* KTl2ZnF5 (space group Immm, orthorhombic): r2SCAN shortest Zn–F bond length 1.99 Å, shortest Tl–F bond length 2.75 Å, shortest K–F bond length 2.93 Å
* Na2Ti9O19 (space group C2/m, monoclinic): r2SCAN shortest Ti–O bond length 1.76 Å, shortest Na–O bond length 2.21 Å
* silver bismuthate (space group Cmmm, orthorhombic): r2SCAN shortest Ag–O bond length 2.02 Å, shortest Bi–O bond length 2.22 Å
* BaCu2Si (space group R-3m, rhombohedral): r2SCAN shortest Cu–Si bond length 2.43 Å, shortest Ba–Cu bond length 3.16 Å
* NaPd6InO8 (space group Pm-3, cubic): r2SCAN shortest Pd–O bond length 2.03 Å, shortest In–O bond length 2.35 Å, shortest Na–O bond length 2.62 Å
* Sr2NiPd3Ga4 (space group P-4m2, tetragonal): r2SCAN shortest Ni–Ga bond length 2.47 Å, shortest Pd–Ga bond length 2.47 Å, shortest Sr–Ni bond length 3.28 Å
* FeCoRh6 (space group P4/mmm, tetragonal): r2SCAN shortest Co–Rh bond length 2.65 Å, nearest-neighbour spacing d(Rh–Rh) 2.65 Å, shortest Fe–Rh bond length 2.66 Å
* Sr2P (space group Cmce): r²SCAN+rVV10 shortest Sr–P bond length 3.00 Å
* Ca6PS4 (space group Cmcm, orthorhombic): r2SCAN shortest Ca–S bond length 2.79 Å, shortest Ca–P bond length 2.90 Å
* Na4PaPu3S8 (space group R-3m, rhombohedral): r2SCAN shortest Pa–S bond length 2.76 Å, shortest Pu–S bond length 2.82 Å, shortest Na–S bond length 2.93 Å
* CaCu2Ga2 (space group I4/mmm, tetragonal): r2SCAN shortest Cu–Ga bond length 2.42 Å, shortest Ca–Cu bond length 3.25 Å
* Rb3CeSc3Se8 (space group R-3m, rhombohedral): r²SCAN+rVV10 shortest Sc–Se bond length 2.73 Å, shortest Ce–Se bond length 2.84 Å, shortest Rb–Se bond length 3.40 Å
* Tl2CuBrCl3 (space group Immm, orthorhombic): r²SCAN+rVV10 shortest Cu–Cl bond length 2.35 Å, shortest Cu–Br bond length 2.54 Å, shortest Tl–Cl bond length 3.12 Å
* Li2ZnHfO4 (space group I-4m2, tetragonal): r2SCAN shortest Hf–O bond length 2.07 Å, shortest Li–O bond length 2.09 Å, shortest Zn–O bond length 2.10 Å
* LaCu9Al2 (space group I41/amd): r2SCAN shortest Cu–Al bond length 2.47 Å, shortest La–Cu bond length 3.21 Å
* K2LiSnCl5 (space group Cmc21, orthorhombic): r²SCAN+rVV10 shortest Li–Cl bond length 2.34 Å, shortest Sn–Cl bond length 2.51 Å, shortest K–Cl bond length 3.03 Å
* K2HgUI6 (space group R3, rhombohedral): r²SCAN+U shortest U–I bond length 3.03 Å, shortest K–I bond length 3.53 Å, shortest Hg–I bond length 3.89 Å
* YNiZn (space group Pmma, orthorhombic): r2SCAN nearest-neighbour spacing d(Ni–Ni) 2.31 Å, shortest Ni–Zn bond length 2.51 Å, shortest Y–Ni bond length 2.77 Å
* K2CaNiF6 (space group Fm-3m): r²SCAN+U shortest Ni–F bond length 2.00 Å, shortest Ca–F bond length 2.20 Å, shortest K–F bond length 2.97 Å
* Tl2MnZr2Te6 (space group C2/m, monoclinic): r²SCAN+rVV10 shortest Mn–Te bond length 2.90 Å, shortest Zr–Te bond length 2.91 Å, shortest Tl–Te bond length 3.35 Å
* Sr11Ru10O33 (space group P-1, triclinic): r2SCAN shortest Ru–O bond length 1.84 Å, shortest Sr–O bond length 2.51 Å
* BaNiP (space group Cmce, orthorhombic): r2SCAN shortest Ni–P bond length 2.17 Å, shortest Ba–Ni bond length 3.30 Å
* HgH2F3 (space group P21/m, monoclinic): r²SCAN+rVV10 shortest H–F bond length 0.98 Å, shortest Hg–F bond length 2.22 Å
* Y5Al4 (space group P21/c): r2SCAN nearest-neighbour spacing d(Al–Al) 2.64 Å, shortest Y–Al bond length 2.99 Å
* Zn2In3Ga7 (space group P2/m): r2SCAN shortest Zn–Ga bond length 2.47 Å, nearest-neighbour spacing d(Ga–Ga) 2.51 Å, shortest In–Ga bond length 2.78 Å, shortest Zn–In bond length 3.12 Å
* Sr3In2As4 (space group Pnnm, orthorhombic): r²SCAN+rVV10 shortest In–As bond length 2.65 Å, shortest Sr–As bond length 3.07 Å
* HfZrRh (space group I4mm, tetragonal): r2SCAN shortest Hf–Rh bond length 2.81 Å, shortest Zr–Rh bond length 2.87 Å
* C16H23N3O5 (space group P1): r²SCAN+rVV10 shortest H–O bond length 0.98 Å, shortest H–N bond length 1.01 Å, shortest C–H bond length 1.08 Å, shortest C–O bond length 1.22 Å, shortest C–N bond length 1.29 Å, nearest-neighbour spacing d(C–C) 1.38 Å
* BiCrCl6 (space group C2, monoclinic): r²SCAN+U+rVV10 shortest Cr–Cl bond length 2.36 Å, shortest Bi–Cl bond length 2.70 Å
* NaYbMnS3 (space group P21/m): r2SCAN shortest Mn–S bond length 2.40 Å, shortest Yb–S bond length 2.73 Å, shortest Na–S bond length 2.97 Å
* Zr5Fe4Zn (space group P4/mmm, tetragonal): r2SCAN shortest Zr–Fe bond length 2.74 Å, shortest Zr–Zn bond length 2.88 Å
* Na3Bi3USe8 (space group R-3m): r²SCAN+rVV10 shortest U–Se bond length 2.86 Å, shortest Bi–Se bond length 2.94 Å, shortest Na–Se bond length 3.00 Å